DFT results

| Compound | Symmetry | System | Theory | Remark | Result |
|---|---|---|---|---|---|
| Ba3SrO3 | R3m | - | AM05 | doubtful: it includes the strain energy of another functional's geometry | energy of mixing from Ba4O3 and Sr4O3 in the P-43m structure 7.126 meV/atom |
| Ca2PdH4 | I4/mmm | neutral Cu interstitial, 35 atoms/cell | GGA-PBEsol | - | theoretical widest gap near the Fermi level 0.378 eV; theoretical gap between filled and empty levels 0.000 eV |